MnPtNiAl (#216), at 4 GPa
functional: r²SCAN
density of states N(E) averaged over approximately E<sub>F</sub> ± 0.2 eV: 0.548 states/eV per atom
Fermi velocity averaged over the Fermi surface: 5.436 10⁵ m/s
spin polarization around the Fermi energy: -40.13 %
largest atomic spin magnetic moment: 3.821 Bohr magnetons

Mg<sub>2</sub>Hg<sub>3</sub>Zn<sub>2</sub>Te<sub>7</sub> (#160), -2.25% biaxial strain in the (10-10) plane
functional: GGA-PBEsol
volume: 32 A^3/atom

ordered SnS<sub>0.25</sub>Se<sub>0.75</sub> (#12), -0.8% uniaxial strain along [001]
functional: optB86b-vdW
volume: 26 A^3/atom

Hg2Be3SSe4 (R3m)
functional: HSE
mass per unit volume: 6.150 g cm⁻³
average nearest-neighbor distance: 2.293 angstrom
cell parameter a: 3.857 angstrom
c: 48.80 angstrom
average Be-site bond length (4 nearest neighbors): 2.288 angstrom

Hf<sub>2</sub>FeIr<sub>2</sub>CoGa<sub>2</sub> (#115)
functional: r²SCAN
remark: doubtful
density of states N(E) averaged over approximately E<sub>F</sub> ± 0.2 eV: 0.325 states/eV per atom
spin polarization around the Fermi energy: -5.60 %
elastic constant C<sub>11</sub>: 186.8 GPa
elastic constant C<sub>12</sub>: 19.63 GPa
elastic constant C<sub>13</sub>: 106.1 GPa
elastic constant C<sub>33</sub>: 207.1 GPa

ordered InP<sub>0.25</sub>As<sub>0.25</sub>Sb<sub>0.5</sub> (#121)
functional: PET-OMat-S (machine-learned potential)
ΔH<sub>f</sub>: -0.1 eV/atom

Mo3Se4Te2 (P3m1), at 3 GPa
functional: MN15
calculated E<sub>g</sub>: 2.1 eV

As4Se2S3 (C2/c), -1.2% uniaxial strain along [100]
functional: HSE06+D3(BJ)
remark: doubtful
imaginary part of the refractive index at 589 nm: 0.257